{"formula": "S-site-doped 2H-MoS2 (P63/mmc) with an atomic ratio F/(S + F) of 2.08% (7.7×10²⁰ cm⁻³)", "case": "bulk layered crystal, periodic array of neutral dopants, at the undoped r2SCAN+rVV10 lattice, site symmetry m, no spin-orbit coupling", "xc": "LAK on r2SCAN+rVV10 geometries", "remark": "not checked against measurements; another form is close in energy, and other methods may prefer it; other states lie between the host-like edges", "calculated doping-induced band gap change between the host-like band edges [eV]": 0.017}